DFT results

- wurtzite GaN with 16.7% Y on the cation sublattice, σ = 0, Ga40Y8N48 SQS (one configuration), homogeneous P reversal, wurtzite → h-BN-like → inverted wurtzite: r²SCAN spontaneous polarisation along c, taken as half the switched charge 120.0 μC/cm2
- AlN(10-10), with one NH2 on each top Al and one H on each top N, loss peak (mostly the antisymmetric N-H stretch of weakly hydrogen-bonded NH2 bonded to Al) in the infrared difference spectrum (after less before, reacting groups only, field normal to the surface, 20 cm-1 line width) of the step N-H* + MoO2Cl2 → N-MoO2Cl* + HCl, 0.9 nm² cell: r²SCAN+rVV10 (remark: not checked against measurements; the product may have lower forms) IR intensity loss per cell (equivalent single line of the same peak height) 1.9 km/mol